DFT results

r2SCAN-D4//ωB97X-D3(BJ) gives the gas-phase ion-pair formation e⁻ + WH5 → WH4⁺ + H⁻ + e⁻ (remark: not checked against measurements) a minimum energy thermochemically required for the reaction at 0 K of 10.66 eV.
ωB97M-V//ωB97X-D3(BJ) predicts that HfCl$_3$⁻ formation by electron attachment to gas-phase HfCl$_4$ with loss of a neutral chlorine atom (remark: not checked against measurements) has a minimum energy thermochemically required for the reaction at 0 K of 3.89 eV.
PBE0-D3(BJ)//ωB97X-D3(BJ) predicts that the gas-phase dissociative electron attachment e⁻ + SH(OiPr) → S(OiPr) + H⁻ (remark: not checked against measurements) has a minimum energy thermochemically required for the reaction at 0 K of 2.52 eV.
r2SCAN-D4//ωB97X-D3(BJ) predicts that the gas-phase dissociative ionization e⁻ + HfCl3(acac) → HfCl2(acac)⁺ + Cl + 2 e⁻ (acac: acetylacetonato) (remark: not checked against measurements) has a minimum energy thermochemically required for the reaction at 0 K of 10.42 eV.
r2SCAN-D4//ωB97X-D3(BJ) gives the gas-phase electron-impact dissociative ionization GeH$_2$(AsH$_3$) + e⁻ → AsH$_3$⁺ + GeH$_2$ + 2e⁻ (remark: not checked against measurements) a minimum energy thermochemically required for the reaction at 0 K of 10.54 eV.
r2SCAN-D4//ωB97X-D3(BJ) gives the formation of the GeBr⁺/O⁻ ion pair in electron collisions with free GeOBr molecules (remark: not checked against measurements) a minimum energy thermochemically required for the reaction at 0 K of 10.23 eV.
r2SCAN-D4//ωB97X-D3(BJ) gives the gas-phase dissociative electron attachment e⁻ + TeCl(NHMe) → TeCl⁻ + NHMe (remark: not checked against measurements) a minimum energy thermochemically required for the reaction at 0 K of -0.22 eV.
PBE0-D3(BJ)//ωB97X-D3(BJ) predicts that the formation of the CFI$_2$⁺/Cl⁻ ion pair in electron collisions with free CFClI$_2$ molecules (remark: not checked against measurements) has a minimum energy thermochemically required for the reaction at 0 K of 7.21 eV.
PBE0-D3(BJ)//ωB97X-D3(BJ) predicts that the gas-phase dissociative ionization e⁻ + SnHEt2 → SnHEt + C2H5⁺ + 2 e⁻ (remark: not checked against measurements) has a minimum energy thermochemically required for the reaction at 0 K of 9.71 eV.
ωB97M-V//ωB97X-D3(BJ) predicts that the gas-phase ion-pair formation e⁻ + RhCp2 → RhCp⁺ + Cp⁻ + e⁻ (remark: not checked against measurements) has a minimum energy thermochemically required for the reaction at 0 K of 8.46 eV.
ωB97M-V//ωB97X-D3(BJ) gives gas-phase SiF$_2$⁺ production via e⁻ + SiF$_2$(OSiH$_3$) → SiF$_2$⁺ + SiH$_3$O + 2e⁻ (remark: not checked against measurements) a minimum energy thermochemically required for the reaction at 0 K of 14.18 eV.
ωB97M-V//ωB97X-D3(BJ) gives the gas-phase dissociative electron attachment e⁻ + MoCl2(NMe2) → MoCl(NMe2) + Cl⁻ (remark: not checked against measurements) a minimum energy thermochemically required for the reaction at 0 K of 0.75 eV.